{"compound": "amorphous C52Si25H23 at 2.574 g/cm³", "method": "r2SCAN+rVV10", "remark": "a learned potential made the glass", "cv (harmonic, 500 K) [J/g·K]": 1.20, "cv (harmonic, 600 K) [J/g·K]": 1.32}
{"compound": "Co0.74Ga0.05P0.21 amorphous alloy", "method": "r2SCAN meta-GGA", "remark": "a learned potential made the glass", "cv (harmonic, 500 K) [J/g·K]": 0.447, "cv (harmonic, 600 K) [J/g·K]": 0.453}
{"compound": "amorphous Zr47Cu31Al13Ni9", "method": "r2SCAN meta-GGA", "remark": "a learned potential made the glass", "cv (harmonic, 100 K) [J/g·K]": 0.229, "cv (harmonic, 150 K) [J/g·K]": 0.283, "cv (harmonic, 200 K) [J/g·K]": 0.309, "cv (harmonic, 250 K) [J/g·K]": 0.322, "cv (harmonic, 300 K) [J/g·K]": 0.330, "cv (harmonic, 400 K) [J/g·K]": 0.338}
{"compound": "amorphous Hf80Al15Zr5 oxynitride with 27% N", "method": "r2SCAN+rVV10", "remark": "a learned potential made the glass", "cv (harmonic, 500 K) [J/g·K]": 0.334, "cv (harmonic, 600 K) [J/g·K]": 0.346}